When an O atom (bonded to 2 Ga and 1 Zn at 1.87 to 2.00 Å) in amorphous multicomponent oxide with In, Ga and Zn cations in a mole ratio of 1:4:1 (quenched structure 4, no defects) is calculated with r2SCAN with semicore states (remark: such values missed their lab check; a learned potential made the glass), the nuclear quadrupole coupling constant C_Q of ¹⁷O is 5.19 MHz. When an O atom (of a hydroxyl; neighbours Zn at 1.99 Å (which has 3 O), In at 2.17 Å (6 O), In at 2.30 Å (6 O); H at 1.025 Å; 1.03 Å from the defect) at interstitial H (charge -1; as a hydroxyl; nearest metals Zn at 2.3 Å, Zn at 2.5 Å, In at 2.6 Å, In at 2.6 Å and In at 2.8 Å) in amorphous In-Zn oxide (In:Zn = 1:2) is calculated with HSE06 on r2SCAN geometries (remark: such values missed their lab check; a learned potential made the glass; it may ionize in a larger cell; metals trap two of the electrons, and in HSE06 such forms are almost never as stable as charge +1; includes a lasting rearrangement of the glass), the nuclear quadrupole coupling constant C_Q of ¹⁷O is -2.90 MHz and the asymmetry parameter η of the electric field gradient tensor is 0.31. We ran LAK on r2SCAN geometries on an O atom (bonded to 3 Ga at 1.82 to 2.19 Å) in gallium zinc oxide (amorphous, 2 Ga per 1 Zn) (quenched structure 4, no defects) (remark: such values missed their lab check; a learned potential made the glass) and found that its nuclear quadrupole coupling constant C_Q of ¹⁷O is 5.29 MHz. We ran r2SCAN with semicore states on an O atom (bonded to 2 In and 1 Ga at 1.85 to 2.11 Å) in amorphous multicomponent oxide with In, Ga and Zn cations in a mole ratio of 1:1:2 (quenched structure 7, no defects) (remark: such values missed their lab check; a learned potential made the glass) and found that its nuclear quadrupole coupling constant C_Q of ¹⁷O is 5.27 MHz. We ran DFT-r2SCAN on an O atom (bonded to 1 In, 1 Ga and 2 Zn; 3.07 Å from the defect) at an O vacancy with one H 2.2 Å away (charge -1; as H on metal; the missing O was bonded to 2 In and 1 Ga; the metals nearest to the vacant site are In at 1.4 Å, In at 1.9 Å, Ga at 2.9 Å, Zn at 3.0 Å and Ga at 3.1 Å) in reduced-density amorphous InGaZnO4 (ρ = 5.53 g cm⁻³) (remark: such values missed their lab check; a learned potential made the glass; it may ionize in a larger cell; metals trap two of the electrons, and in HSE06 such forms are almost never as stable as charge +1) and found that its nuclear quadrupole coupling constant C_Q of ¹⁷O is -2.81 MHz and its asymmetry parameter η of the electric field gradient tensor is 0.62. When an O atom (bonded to 2 In and 1 Ga; 3.94 Å from the defect) at an O vacancy holding two H (charge 0; as two H on metals; the missing O was bonded to 3 Ga; nearest metals Ga at 1.9 Å, Ga at 2.3 Å, Ga at 2.4 Å, Ga at 2.9 Å and Ga at 3.0 Å) in indium gallium oxide (amorphous, 1 In per 2 Ga) is calculated with LAK on r2SCAN geometries (remark: such values missed their lab check; a learned potential made the glass), the nuclear quadrupole coupling constant C_Q of ¹⁷O is 4.13 MHz. When an O atom (bonded to 2 In and 2 Zn; 2.89 Å from the defect) at interstitial H (charge -1; as H on metal; nearest metals Zn at 1.6 Å, Zn at 1.8 Å, Zn at 2.9 Å, In at 2.9 Å and In at 3.1 Å) in amorphous In-Zn oxide (In:Zn = 2:1) is calculated with HSE06 on r2SCAN geometries (remark: such values missed their lab check; a learned potential made the glass; usually not the lowest form at this charge), the nuclear quadrupole coupling constant C_Q of ¹⁷O is 1.79 MHz. We ran HSE06 on r2SCAN geometries on an O atom (neighbours In at 2.13 Å (which has 4 O), In at 2.16 Å (6 O), In at 2.19 Å (5 O); 2.75 Å from the defect) at interstitial H (charge -1; as H on metal; nearest metals In at 1.8 Å, In at 2.0 Å, In at 3.1 Å, In at 3.2 Å and In at 3.2 Å) in a-In2O3 (remark: such values missed their lab check; a learned potential made the glass; usually not the lowest form at this charge) and found that its nuclear quadrupole coupling constant C_Q of ¹⁷O is 4.58 MHz and its asymmetry parameter η of the electric field gradient tensor is 0.57.